Calculations on a Ga atom (bonded to 4 O; 2.88 Å from the defect) at an O vacancy (charge 0; the missing O was bonded to 2 In and 1 Ga; nearest metals In at 1.9 Å, In at 2.0 Å, Ga at 2.9 Å, Zn at 3.9 Å and Zn at 4.0 Å) in InGaZnO4 in a low-density amorphous state at 5.53 g/cm³ with r²SCAN (remark: such values missed their lab check; a learned potential made the glass) yield a nuclear quadrupole coupling constant C_Q of ⁷¹Ga of 32.7 MHz and an electric-field-gradient (EFG) asymmetry η of 0.08.